ZrNi8 (I4/mmm, no. 139), opposite spins on successive (001) layers; r²SCAN; density of electronic states g(E) within roughly 0.4 eV on either side of the Fermi level: 1.317 states/eV per atom; largest local spin magnetic moment μ_spin: 0.212 Bohr magnetons; energy with respect to the ferromagnetically initialized state: 25.39 meV per Ni atom